Simulation summary

crystal & space group & system & method & remark & result \\
\hline
hexagonal cadmium monosulfide & - & Sn on the Cd site (Sn_{Cd}) & HSE06 & a charge may not be stable & full width at half maximum of the emission band at 300 K for hole capture at charge +1 0.47 eV \\
InAl7N8 & Cm & interstitial Ru, an ordered alloy & DD-RSH-CAM & a lower state may be missing; this method missed its lab check on levels & full width at half maximum of the emission band at 300 K for hole capture at charge +1 0.70 eV \\
cubic diamond (carbon) & - & substitutional Co (Co_{C}) & HSE06 & this method missed its lab check on levels & full width at half maximum of the emission band at 300 K for hole capture at charge -1 0.35 eV \\
wurtzite CdSe & P63mc & interstitial W & DD-RSH-CAM & a lower state may be missing; this method missed its lab check on levels & full width at half maximum of the emission band at 300 K for hole capture at charge +2 0.43 eV \\
zinc-blende ZnSe & F-43m & Ni on the Zn site (Ni_{Zn}) & HSE06 & this method missed its lab check on levels & full width at half maximum of the emission band at 300 K for hole capture at charge -1 0.26 eV \\
rutile tin(IV) oxide & P4_2/mnm & La on the Sn site (La_{Sn}) & HSE06 & a lower state may be missing; not checked against measurements & PL band width W(300 K) for electron capture by the 0 state 0.71 eV \\
cubic BAs & F-43m & H on As's site & DD-RSH-CAM & - & full width at half maximum of the emission band at 300 K for hole capture at charge -1 0.22 eV \\
alpha-Al2O3 & R-3c & La on Al's site & HSE06 & a charge may not be stable & PL band width W(300 K) for electron capture by the +1 state 0.90 eV \\
magnesium monoxide & Fm-3m & Au on the Mg site (Au_{Mg}) & HSE06 & - & full width at half maximum of the emission band at 300 K for hole capture at charge -1 0.74 eV \\
tetragonal lead(II) titanate & - & Cu on the Pb site (Cu_{Pb}) & HSE06 & this method missed its lab check on levels & full width at half maximum of the emission band at 300 K for hole capture at charge -1 0.74 eV \\
hafnium(IV) oxide & Pca2_1 & K interstitial defect (K_{i}) & HSE06 & the carriers may be the host's own; a lower state may be missing; this method missed its lab check on levels & full width at half maximum of the emission band at 300 K for hole capture at charge 0 0.71 eV \\
IGZO & R3m & Mg on the Ga site (Mg_{Ga}) & HSE06 & a lower state may be missing; a charge may not be stable; not checked against measurements & PL band width W(300 K) for electron capture by the 0 state 0.71 eV \\
β-trisilicon tetranitride & P6_3/m & vanadium on the Si site & HSE06 & this method missed its lab check on levels & PL band width W(300 K) for electron capture by the 0 state 0.74 eV \\
cristobalite-like germanium(IV) selenide & I-42d & Ti on the Ge site (Ti_{Ge}) & HSE06 & this method missed its lab check on levels & full width at half maximum of the emission band at 300 K for hole capture at charge -1 0.26 eV \\
4H-carborundum & - & Ca on the Si site (Ca_{Si}), Wyckoff 2a site, 4-fold coordinated by C, mean neighbour distance 1.88 Å & HSE06 & - & PL band width W(300 K) for electron capture by the -1 state 0.47 eV \\
tetragonal barium metatitanate & - & Ru interstitial defect (Ru_{i}) & DD-RSH-CAM & the perfect host is probably unstable at 0 K; a lower state may be missing; this method missed its lab check on levels & full width at half maximum of the emission band at 300 K for hole capture at charge +2 0.67 eV \\
trigonal lithium metaniobate & - & Y on the Li site (Y_{Li}) & DD-RSH-CAM & - & full width at half maximum of the emission band at 300 K for hole capture at charge +1 0.65 eV \\
zinc-blende boron nitride & - & Ru interstitial defect (Ru_{i}) & HSE06 & a lower state may be missing; a charge may not be stable; this method missed its lab check on levels & full width at half maximum of the emission band at 300 K for hole capture at charge +1 0.69 eV \\
yttrium aluminum garnet (Y3Al5O12) & - & Ni on the Al site (Ni_{Al}), Wyckoff 16a site, 6-fold coordinated by O, mean neighbour distance 1.92 Å & DD-RSH-CAM & this method missed its lab check on levels & PL band width W(300 K) for electron capture by the 0 state 0.77 eV \\
GeSi3 & P-4m2 & H on the Ge site (H_{Ge}), ordered phase of the alloy & DD-RSH-CAM & may be too deep; this method missed its lab check on levels & full width at half maximum of the emission band at 300 K for hole capture at charge -1 0.27 eV \\
Al3YN4 & Cm & Zr on the Al site (Zr_{Al}), ordered alloy, Wyckoff position 2a, coordinated by 4 N at an average distance of 1.95 Å & HSE06 & this method missed its lab check on levels & full width at half maximum of the emission band at 300 K for hole capture at charge 0 0.61 eV \\
Al7GaN8 & Cm & C on the N site (C_{N}), chemically ordered alloy, host site 2a with 3 Al/1 Ga coordination, d_avg = 1.91 Å & DD-RSH-CAM & this method missed its lab check on levels & PL band width W(300 K) for electron capture by the 0 state 0.61 eV \\
t-zirconium(IV) oxide & - & Ar interstitial defect (Ar_{i}) & DD-RSH-CAM & a lower state may be missing; the carriers may be the host's own; this method missed its lab check on levels & full width at half maximum of the emission band at 300 K for hole capture at charge -1 0.47 eV \\
hafnium zirconate & P2_1 & W on the Zr site (W_{Zr}), ordered phase of the alloy & DD-RSH-CAM & - & full width at half maximum of the emission band at 300 K for hole capture at charge +1 0.70 eV \\